WN (P3m1), neutral H interstitial, 36-atom cell
functional: LDA
density of states within about 0.4 eV of the Fermi level: 0.606 states/eV per atom

Hf2CN (P4/mmm), neutral point defect V_Hf (next to 2 C and 4 N), 32-atom simulation cell
functional: r2SCAN
density of states within about 0.4 eV of the Fermi level: 0.166 states/eV per atom

ordered CdS0.5Se0.5 (R-3m), point defect As_S, 25% As-doped
functional: PBE
density of states within about 0.4 eV of the Fermi level: 0.233 states/eV per atom

Pt2Ge (platinum germanide) (I4/mmm)
functional: PBE
density of states within about 0.4 eV of the Fermi level: 0.269 states/eV per atom

TaMoS2Se2 (P3m1), point defect P_Se (next to 3 Mo), sublattice concentration 1/8
functional: optB88-vdW
density of states within about 0.4 eV of the Fermi level: 0.476 states/eV per atom

Ni2TlSe2 (I4/mmm), S substituting for Se, 1 in 10
functional: PBE
density of states within about 0.4 eV of the Fermi level: 0.949 states/eV per atom

C54 TiSi2 (Fddd), Sn substituting for Si, under -3% of biaxial strain in the (010) plane, 6.25% Sn
functional: PBE
density of states within about 0.4 eV of the Fermi level: 0.352 states/eV per atom

V-Sn compound VSn2 (Fddd)
functional: r2SCAN
density of states within about 0.4 eV of the Fermi level: 0.636 states/eV per atom